r²SCAN gives an O atom (bonded to 1 Ga and 3 Zn; 3.48 Å from the defect) at interstitial H (charge +1; as a hydroxyl; nearest metals Ga at 2.6 Å, In at 2.8 Å, Ga at 2.9 Å, Zn at 3.0 Å and Zn at 3.4 Å) in underdense amorphous InGaZnO₄ of density 4.75 g/cm³ (remark: not checked against measurements; a learned potential made the glass; without the cell's charged background, about 0.2 eV higher per unit of positive charge; with the core hole its sign may differ) an O 1s BE shift (initial state only) vs. mean O BE of the defect-free film of 0.83 eV and a defect-induced initial-state shift in the O 1s binding energy of the same atom of 0.53 eV.